DFT results

compound & space group & system & functional & remark & result \\
\hline
zinc-blende InAs & F-43m & interstitial Cr & HSE06 hybrid DFT & further charges may be stable & transition level above valence band (+2/+1) 0.01 eV; transition level below conduction band (+2/+1) 0.42 eV \\
trigonal ScAlIrO$_{6}$ & P$\bar{3}$1c & - & r2SCAN meta-GGA & - & field gradient Vzz (Ir) 5.87 ×10²¹ V/m²; field gradient's asymmetry (Ir) 0.05; quadrupole coupling size (Ir) 116 MHz; highest NQR line (Ir) 58.0 MHz \\